Calculated properties

Q: What does DD-r2SCAN give for the Ti_Hf-V_O complex in zircon-type HfSiO4 (charge-state-specific ground-state geometry) (remark: not checked against measurements)?
A: The defect relaxation volume in charge state +1 at E_F = E_VBM is -0.3 Å³ and the V_rel (q = +1, E_F = CBM) is 3.6 Å³.

Q: What does DD-r2SCAN give for Cr_B in cubic BAs (F-43m, No. 216) (charge-state-specific ground-state geometry) (remark: not checked against measurements)?
A: The V_rel (q = 0) is 16.0 Å³, the biaxial strain coefficient of the defect formation energy ((001) plane, tensile positive), lowest value over all orientations, charge state 0 is -278 meV/%, the maximum dE_f/dε over defect orientations for biaxial tensile strain in the (001) plane, charge state 0 is -196 meV/%, the rate of change of the formation energy with uniaxial-stress tensile strain along [110], q = 0, lowest value over orientations is -205 meV/% and the strain derivative of the defect formation energy for uniaxial stress along [110] (tensile strain positive), charge state 0, maximum over defect orientations is -69 meV/%.